Task: estimate the r2SCAN result for Pt3CuSi5 (C2/c).
Answer: optical dielectric constant (real part, 633 nm) -3.1 and ε″(633 nm) 9.6

Q: What does r2SCAN give for the Nb-Cr-Sn compound NbCr4Sn (F-43m, no. 216)?
A: The optical dielectric constant (real part, 633 nm) is 4.3 and the ε″(633 nm) is 32.

Q: What does r2SCAN give for the Au-In compound AuIn7 (Fm-3m, no. 225)?
A: The optical dielectric constant (real part, 633 nm) is -38 and the ε″(633 nm) is 18.

Q: What does r2SCAN give for Y4RuCu2In (R-3m)?
A: The optical dielectric constant (real part, 633 nm) is 1.2 and the ε″(633 nm) is 14.

Q: What does r2SCAN give for TaFeRuIr (Pmmm)?
A: The optical dielectric constant (real part, 633 nm) is 13 and the ε″(633 nm) is 25.

Q: What does r2SCAN give for YSc2RhGa3Ge2 (Amm2)?
A: The optical dielectric constant (real part, 633 nm) is 10 and the ε″(633 nm) is 21.

Task: estimate the r2SCAN result for YCuAgSi2 (I-4m2).
Answer: optical dielectric constant (real part, 633 nm) 0.01 and ε″(633 nm) 17

Q: What does r2SCAN give for CaLaIr2Zn (Imm2)?
A: The optical dielectric constant (real part, 633 nm) is 1.9 and the ε″(633 nm) is 17.

Q: What does r2SCAN give for Sc3MgIr2 (P4/mmm)?
A: The optical dielectric constant (real part, 633 nm) is -3.1 and the ε″(633 nm) is 14.

Task: estimate the r2SCAN result for Pd8SiBi2 (C2/m, no. 12).
Answer: optical dielectric constant (real part, 633 nm) -5.3 and ε″(633 nm) 17

Task: estimate the r2SCAN result for the Hf-Zn-Al compound Hf2ZnAl2 (C2/m, no. 12).
Answer: optical dielectric constant (real part, 633 nm) 1.4 and ε″(633 nm) 19

Q: What does r2SCAN give for the vanadium manganese boride VMnB (P-62m, no. 189)?
A: The optical dielectric constant (real part, 633 nm) is 10 and the ε″(633 nm) is 37.

Q: What does r2SCAN give for the Rh-Cu-Al compound RhCu3Al4 (P4/mmm, no. 123)?
A: The optical dielectric constant (real part, 633 nm) is -11 and the ε″(633 nm) is 25.

Q: What does r2SCAN give for Sc3TeS (P21/m, no. 11)?
A: The optical dielectric constant (real part, 633 nm) is -1.3 and the ε″(633 nm) is 12.

Task: estimate the r2SCAN result for Sc6Sn2C (Fm-3m).
Answer: optical dielectric constant (real part, 633 nm) 8.2 and ε″(633 nm) 12

Q: What does r2SCAN give for the magnesium nickel rhodium phosphide MgNi3Rh3P4 (P-6m2, no. 187)?
A: The optical dielectric constant (real part, 633 nm) is 3.5 and the ε″(633 nm) is 17.